Calculated properties

Li2SiS3 in Cc
functional: DFT-PBEsol
bulk modulus: 38 GPa

Ca4PBiBrCl in P2/m
functional: DFT-PBEsol
bulk modulus: 31 GPa

Ga2ZrMg in P4/mmm
functional: DFT (LDA)
bulk modulus: 101 GPa

Nb3TiC2Sn2 in P3m1
functional: DFT-PBEsol
bulk modulus: 156 GPa

SnZrHfC in P-3m1
functional: PET-OMat-S (machine-learned potential)
bulk modulus: 132 GPa

SnTaBa2O6 in P4/mmm
functional: DFT-PBEsol
bulk modulus: 131 GPa

HgRb2GeSe4 in I-42m
functional: DFT-PBEsol
bulk modulus: 22 GPa

Bi2Ba2O5 in P4/mmm
functional: DFT-PBEsol
bulk modulus: 86 GPa